Compound & Case & Theory & Remark & Result \\
\hline
Si2H6(ads) on clean Mo(110) & molecularly adsorbed at 0.89 per nm² & r2SCAN+rVV10 & this method missed its lab check; partly dissociated, with a bond stretched by over 18%; at best metastable, as a reacted form is lower in r2SCAN+rVV10 & energy of adsorption, negative when adsorption is favorable -4.83 eV \\
SiH4 on hydroxylated wurtzite ZnO(0001) (5.6 bridging OH/nm²) & molecularly adsorbed at 0.92 per nm² & RPA+rSE@PBEsol//r2SCAN+rVV10 & not checked against measurements; the slab has an unscreened polarization field; at best metastable, as a reacted form is lower in r2SCAN+rVV10; a bond of the surface opens & energy of adsorption, negative when adsorption is favorable -0.54 eV \\
H2/Ru(0001) & - & optB88-vdW//rev-vdW-DF2 & the same calculation in rev-vdW-DF2 missed its lab check & Ead (negative = bound) -0.44 eV \\
SiH3CH2CHCH2 adsorbed at the (011) face of IrSi with Si termination (axis convention b < a < c) & - & rev-vdW-DF2 & this method missed its lab check; a pose with a barely broken bond is lower; some starts fell apart, so it may be short-lived & Ead (negative = bound) -1.22 eV; formation energy referenced to gas-phase CH4, SiH4 and H2 1.82 eV \\
PH3(ads) on clean Cu(100) & molecularly adsorbed at 0.99 per nm² & rev-vdW-DF2 & the same calculation in r2SCAN+rVV10 missed its lab check & energy of adsorption, negative when adsorption is favorable -0.85 eV \\
RuCpEt(CO)2 adsorbed on amorphous SiO2 with 4.1 OH per nm² & coverage 0.69 per nm², intact & ωB97M-V//r2SCAN+rVV10 & the same calculation in r2SCAN+rVV10 missed its lab check; one small patch, and a learned potential made the glass; the surface is metastable, as it has a lower form & energy of adsorption, negative when adsorption is favorable -0.97 eV \\
SiH2I2 adsorbed on Si/Ti-terminated C54-TiSi2(131) (axes a < b < c) & - & optB88-vdW//rev-vdW-DF2 & the same calculation in rev-vdW-DF2 missed its lab check; an adsorbate has partly split; some starts fell apart, so it may be short-lived & Ead (negative = bound) -2.28 eV; formation energy referenced to gas-phase HI, SiH4 and H2 -3.65 eV \\
RuCpEt(CO)2 adsorbed on 4H-SiC(0001), with one OH on each top Si atom & molecularly adsorbed at 1.02 per nm² & HSE06-D3//r2SCAN+rVV10 & not checked against measurements; an idealized termination & energy of adsorption, negative when adsorption is favorable -0.66 eV \\